DFT results

Task: estimate the DFT-r2SCAN result for Ga2CaGeN4 in #121.
Answer: volume per atom 12.4 Å3/atom

Q: What does DFT-r2SCAN give for La4C5Cl2 in #12?
A: The volume per atom is 20.8 Å3/atom.